Simulation summary

When a tin substitutional on silicon (Sn_Si) in beta-trisilicon tetranitride (charge -1, spin 1/2, about Cs symmetry, nucleus: Si with 4 N at 1.71 to 1.73 Å, 5.88 Å from the atom with the most spin, mean of 2 alike) is calculated with HSE06 (remark: this charge is never the stable one; the isotropic part lacks core polarization), the isotropic ²⁹Si hyperfine parameter A_iso is -6.85 MHz and the ²⁹Si anisotropic HFCC A_aniso (A∥ = A_iso + 2A_aniso) is -0.32 MHz. We ran r2SCAN on HSE06 geometries on a calcium interstitial (Ca_i) in elemental silicon (Si) (charge +1, spin 1/2, about C3v symmetry, nucleus: Si with 4 Si at 2.34 to 2.50 Å and 1 Ca at 2.83 Å, 2.83 Å from the atom with the most spin, mean of 3 alike) (remark: probably depends on the cell's size; the isotropic part lacks core polarization) and found that its isotropic ²⁹Si hyperfine parameter A_iso is -2.98 MHz and its ²⁹Si anisotropic HFCC A_aniso (A∥ = A_iso + 2A_aniso) is -4.49 MHz. We ran r2SCAN on HSE06 geometries on C on O's site next to interstitial Cu in alpha-quartz SiO2 in P3221 (charge 0, spin 1/2, about C1 symmetry, nucleus: Si with 3 O at 1.63 to 1.65 Å and 1 C at 1.76 Å, 1.76 Å from the atom with the most spin, mean of 2 alike) (remark: the isotropic part lacks core polarization) and found that its isotropic ²⁹Si hyperfine parameter A_iso is 38.4 MHz and its ²⁹Si anisotropic HFCC A_aniso (A∥ = A_iso + 2A_aniso) is -2.75 MHz. We ran HSE06 on a titanium interstitial (Ti_i) in 4H-carborundum in P63mc (4H polytype, charge +2, spin 1, about C3v symmetry, nucleus: Si with 4 C at 1.84 to 1.97 Å and 1 Ti at 2.52 Å, 2.52 Å from the atom with the most spin, mean of 3 alike) (remark: the isotropic part lacks core polarization) and found that its isotropic ²⁹Si hyperfine parameter A_iso is 9.21 MHz and its ²⁹Si anisotropic HFCC A_aniso (A∥ = A_iso + 2A_aniso) is 0.28 MHz. We ran DD-PBE0 on HSE06 geometries on a phosphorus substitutional on silicon next to a hydrogen interstitial (P_Si–H_i) in disilicon dinitride oxide (Si2N2O) in Cmc21 (charge +1, spin 1/2, about C1 symmetry, nucleus: Si with 1 O at 1.62 Å and 3 N at 1.72 to 1.74 Å, 2.82 Å from the atom with the most spin) (remark: this charge is never the stable one; the isotropic part lacks core polarization) and found that its isotropic ²⁹Si hyperfine parameter A_iso is -1.58 MHz and its ²⁹Si anisotropic HFCC A_aniso (A∥ = A_iso + 2A_aniso) is -0.55 MHz. When a vacant germanium site next to a fluorine interstitial (Va_Ge–F_i) in zincblende SiGe (an ordered alloy, charge -2, spin 1/2, about Cs symmetry, nucleus: Si with 4 Ge at 2.40 to 2.42 Å, 6.27 Å from the atom with the most spin, mean of 2 alike) is calculated with DD-PBE0 on HSE06 geometries (remark: the isotropic part lacks core polarization), the isotropic ²⁹Si hyperfine parameter A_iso is -13.0 MHz and the ²⁹Si anisotropic HFCC A_aniso (A∥ = A_iso + 2A_aniso) is -2.15 MHz. We ran r2SCAN on HSE06 geometries on a silicon substitutional on indium next to interstitial oxygen (Si_In–O_i) in cubic diindium trioxide (charge 0, spin 1/2, on the In site with 6 O at a mean 2.19 Å, about C1 symmetry, nucleus: Si with 4 O at 1.62 to 1.68 Å, part of the defect, 3.49 Å from the atom with the most spin) (remark: this charge is never the stable one; the isotropic part lacks core polarization) and found that its isotropic ²⁹Si hyperfine parameter A_iso is -7.54 MHz and its ²⁹Si anisotropic HFCC A_aniso (A∥ = A_iso + 2A_aniso) is -3.63 MHz.